Within ωB97M-V//ωB97X-D3(BJ), gaseous P(SH)3 (name: tris(sulfanyl)phosphine) is found to have a weight of P-centered 3p orbitals in the fragmented anion's excess-electron orbital of 58 %, a weight of S-centered 3p orbitals in the fragmented anion's excess-electron orbital of 39 % and an excess-electron orbital RMS radius, dissociated anion of 2.0 Å.
gaseous PCl2(NHtBu) (name: (tert-butylamino)dichlorophosphine) was studied in ωB97M-V//ωB97X-D3(BJ), where its weight of P-centered 3p orbitals in the fragmented anion's excess-electron orbital equals 68 %, its weight of Cl-centered 3p orbitals in the fragmented anion's excess-electron orbital equals 15 %, its weight of N-centered 2p orbitals in the fragmented anion's excess-electron orbital equals 11 % and its excess-electron orbital RMS radius, dissociated anion equals 2.0 Å.